Computed values

| Formula | Case | Theory | Remark | Overall activation energy (maximum energy increase from any state to any later state, including desorption) [eV] |
|---|---|---|---|---|
| α-cristobalite SiO₂(101) with a single-silanol density of 4.9 nm⁻² | reaction O-H* + NbF5 → O-NbF4* + HF (first ligand exchange), in-plane supercell area of 1.63 nm² | HSE06-D3(BJ)//r²SCAN+rVV10 | r2SCAN+rVV10 missed its lab check on barriers; the path ends above the lowest product, and the step's own rise may be far lower | 0.97 |